We ran r2SCAN meta-GGA on IrPdB (Fdd2, no. 43) and found that its shortest Ir–B bond length is 2.11 Å and its shortest Pd–B bond length is 2.26 Å.